DFT results

| compound | case | method | remark | adsorption energy relative to that on the clean surface (positive = destabilized) [eV] |
|---|---|---|---|---|
| MoCl5 adsorbed on Mo(110) with an Al precoverage of 14.3 nm⁻² | cell cross-section 1.12 nm^2 | optB88-vdW//rev-vdW-DF2 | the same calculation in rev-vdW-DF2 missed its lab check on clean surfaces; it may split as it lands; an adsorbed state may be short-lived | 1.92 |